interstitial H near the a-SiO₂/a-InGaZnO₄ interface, depth of 6.0 Å in amorphous SiO₂ from interface 2, 1 O neighbor(s) in charge state +1, 1 Si neighbor(s) in charge state -1 / DFT-HSE06 (remark: one site in one model; one charge is only metastable; its depth differs with its charge; this method missed its lab check; includes rebonding) / optical (vertical) transition level ε_opt(-1→0) with respect to the valence band maximum of amorphous InGaZnO₄ 0.54 eV / lattice relaxation energy following the vertical -1 → 0 transition 2.56 eV / mass-weighted distortion ΔQ (0/-1) 6.8 amu^½ Å